DFT results

compound, symmetry, method, ΔE_f [eV per atom]
monoclinic Rb2GeS3, No. 12, r2SCAN+rVV10, -1.12